Computed values

Within PBEsol, a Heusler GdAu2In(110) slab (film 4.9 angstroms in thickness) is found to have a computed band gap of 0.00 eV.